La3V2N6 in I4/mmm by r2SCAN → critical temperature for superconductivity with Coulomb parameter μ* = 0.10 3.8 K, critical temperature for superconductivity with Coulomb parameter μ* = 0.16 1.2 K
ordered Hg0.5Cd0.5O in C2/m by r2SCAN → phonon cut-off frequency ν_max 712 cm⁻¹, highest zone-centre LO frequency 697 cm⁻¹, mean phonon frequency 251 cm⁻¹, ΘD from the first moment of the phonon DOS 481 K, largest frequency gap in the phonon band structure 190 cm⁻¹, zero-point energy (ZPE) 46.6 meV atom⁻¹
Li2MnSiO4 in Pmn21 by r2SCAN+U → mass-specific isochoric heat capacity at 298 K 0.847 J/g·K
Cu3TaSe3S in R3m by r2SCAN → largest linear electro-optic coefficient 0.86 pm/V, (n³r)_max 14.0 pm/V, maximum electro-optic figure of merit n³r/ε (ε along the field) 2.10 pm/V